Within DFT-r2SCAN, interstitial O atom in the vicinity of the a-Al<sub>2</sub>O<sub>3</sub>/a-InGa<sub>3</sub>Zn<sub>2</sub>O<sub>8</sub> interface (amorphous InGa<sub>3</sub>Zn<sub>2</sub>O<sub>8</sub> layer, 0.2 Å away from interface 1, bonded to 1 oxygen when the charge is +2, and to 2 gallium and 2 zinc when it is -2, Fermi level at the top of the valence band of amorphous InGa<sub>3</sub>Zn<sub>2</sub>O<sub>8</sub>, with respect to O<sub>2</sub> molecules) (remark: one site in one model; includes a wider rearrangement of the stack; not checked against measurements) is found to have a defect formation energy E<sub>f</sub> for q = +2 of -0.06 eV and a defect formation energy E<sub>f</sub> for q = +1 of 0.22 eV.
Within HISS, oxygen vacancy near the interface of (0001)-oriented GaN with Al<sub>2</sub>SiO<sub>5</sub> (3.0 Å into the amorphous Al2SiO5 from interface 1, the Ga face, (0001), of GaN against Al2SiO5, at a site bonded to 1 Al + 1 Si, Fermi level at the VBM of GaN, against O2 molecules) (remark: one site in one model; includes a wider rearrangement of the stack; not converged with the cell's size; a lower structure may be missing; not checked against measurements) is found to have a defect formation energy E<sub>f</sub> for q = +2 of 0.76 eV.
an O vacancy near the interface of amorphous La2O3 on amorphous HfO2 (1.3 Å into the amorphous HfO2 from interface 1, at a site bonded to 3 Hf + 1 La, Fermi level at the VBM of amorphous La2O3, against O2 molecules) was studied in HISS (remark: one site in one model; the defect moves or rebonds away from this site; a lower structure may be missing; not checked against measurements), where its defect formation energy E<sub>f</sub> for q = +2 equals -2.04 eV.
Ni(acac) adsorbed on Al-terminated Ni2Al3(10-11) (acac: acetylacetonate) was studied in r2SCAN+rVV10//rev-vdW-DF2 (remark: the same calculation in rev-vdW-DF2 missed its lab check), where its formation energy taking Ni(s), CH<sub>4</sub>(g), H<sub>2</sub>O(g) and H<sub>2</sub>(g) as the reference states equals 2.69 eV.
Within RPBE//rev-vdW-DF2, cyclo[C(CH<sub>2</sub>CH<sub>3</sub>)CH<sub>2</sub>CH<sub>2</sub>CHCH](ads) on NiAl(100), Al-terminated (remark: the same calculation in rev-vdW-DF2 missed its lab check) is found to have a formation energy relative to CH<sub>4</sub>(g) and H<sub>2</sub>(g) of 6.60 eV.
SiF<sub>3</sub>* on Ir(100) was studied in RPBE//rev-vdW-DF2 (remark: the same calculation in rev-vdW-DF2 missed its lab check), where its ΔE<sub>f</sub> (vs. HF(g), SiH<sub>4</sub>(g), H<sub>2</sub>(g)) equals -4.32 eV.
Within optB88-vdW//rev-vdW-DF2, SiH<sub>2</sub>I adsorbed on the F-precovered (14.5 nm⁻²), Si-terminated (112) surface of tetragonal WSi<sub>2</sub> (slab area 1.24 × 10⁻¹⁴ cm² per cell) (remark: the same calculation in rev-vdW-DF2 missed its lab check on clean surfaces; the surface itself rearranges; the layer rearranges into a lower form than its reference; the layer has a lower arrangement that the search missed; may include a further rebuilding of the surface) is found to have a ΔE<sub>f</sub> (vs. SiH<sub>4</sub>(g), HI(g), H<sub>2</sub>(g)) of -0.72 eV.
a near-interface Si vacancy, HfO<sub>2</sub>/SiO<sub>2</sub> on (001) Si<sub>0.5</sub>Ge<sub>0.5</sub> strained to the Si lattice (7.4 Å into the Si0.5Ge0.5 from interface 1, the upper (001) face of Si0.5Ge0.5 against SiO2, at a site bonded to 4 Si, Fermi level at the VBM of Si0.5Ge0.5, against Si) was studied in HISS (remark: one site in one model; a nearby site is lower; a lower state of another sort isn't counted; not converged with the cell's size; not checked against measurements), where its defect formation energy E<sub>f</sub> for q = -1 equals 4.78 eV.
Al(MeCp)I adsorbed on Al-terminated D023-ZrAl3(110) was studied in r2SCAN+rVV10//rev-vdW-DF2 (remark: the same calculation in rev-vdW-DF2 missed its lab check; some starts fell apart, so it may be short-lived), where its formation energy taking Al(s), CH<sub>4</sub>(g), HI(g) and H<sub>2</sub>(g) as the reference states equals 4.26 eV.
In on Al's site near the interface of Al2O3 on As-terminated In0.5Ga0.5As(001) (5.1 Å into the amorphous Al2O3 from interface 1, the upper As-terminated (001) face of In0.5Ga0.5As against Al2O3, at a site bonded to 5 O, Fermi level at the VBM of In0.5Ga0.5As, against tetragonal In and fcc Al) was studied in DFT-r2SCAN (remark: one site in one model; includes a wider rearrangement of the stack; not converged with the cell's size; not checked against measurements), where its defect formation energy E<sub>f</sub> for q = -2 equals 5.22 eV.
Ti(cyclo[CCHCHCHCHCH]) adsorbed on Si/Ti-terminated C54-TiSi2(131) (axes a < b < c) was studied in RPBE//rev-vdW-DF2 (remark: the same calculation in rev-vdW-DF2 missed its lab check), where its formation energy w.r.t. Ti(s) + CH<sub>4</sub>(g) + H<sub>2</sub>(g) equals 6.74 eV.
Within optB88-vdW//rev-vdW-DF2, SiH<sub>2</sub>CH<sub>3</sub> adsorbate on delta-Ni<sub>2</sub>Si(100) indexed with b < a < c, Ni termination, precovered with Cl at 5.7 nm⁻² (slab area 1.05 × 10⁻¹⁴ cm² per cell) (remark: the same calculation in rev-vdW-DF2 missed its lab check on clean surfaces; the layer rearranges into a higher form than its reference, and a lower one may exist) is found to have a ΔE<sub>f</sub> (vs. CH<sub>4</sub>(g), SiH<sub>4</sub>(g), H<sub>2</sub>(g)) of -1.06 eV and a change in adsorption energy relative to the clean surface (positive = weaker binding) of 0.47 eV.